Mg₂ZnIrO₆ [R3] was studied in r²SCAN, where its E_coh (SOC) equals 4.63 eV atom⁻¹.

Co₂Ni [Cmcm] was studied in r²SCAN, where its Co 3d projected DOS at the Fermi level (states/eV per Co atom) equals 0.56 and its Ni 3d projected DOS at the Fermi level (states/eV per Ni atom) equals 0.62.